Calculations on the (1 0 0) surface plane of As1 Te3 Y4 (space group No. 139) (t$_{film}$ = 15.0 Å) with r2SCAN meta-GGA yield a surface energy of 0.44 J/m².